First-principles data

manganese hexafluorozirconate (R-3, No. 148)
functional: HSE
remark: doubtful
volume: 17.6 Å^3/atom

vanadium nickel silicide (VNi6Si) (P4/mmm, No. 123)
functional: mTASK
density of states within about 0.2 eV of the Fermi energy: 0.646 states/eV per atom

HfIr (Pm-3m), on the lattice of TiIr
functional: r2SCAN+SOC
density of states within about 0.2 eV of the Fermi energy: 0.775 states/eV per atom

Li2SnO3 (Cmc21)
functional: GGA-PBEsol
remark: without LO-TO splitting
highest-frequency Γ mode without LO–TO splitting: 678 cm^-1

CaNaAuGeS4 (C2, No. 5), -4.5% biaxial strain in the (010) plane, other dimensions held
functional: r²SCAN
electron effective mass: 0.53 m₀

Fe-Pt-Au-Ir compound Fe2PtAu3Ir2 (Pmmm, No. 47)
functional: optB88-vdW
magnetic moment per atom: 1.04 μB/atom

barium nickel silicide (Ba2NiSi3) (P-62m, No. 189)
functional: GGA-PBEsol
density of states within about 0.4 eV of the Fermi energy: 0.386 states/eV per atom

Ir4Sb4SeS3 (R3, No. 146)
functional: rSCAN
remark: doubtful: it includes the strain energy of another functional's geometry
formation energy: -0.57 eV/atom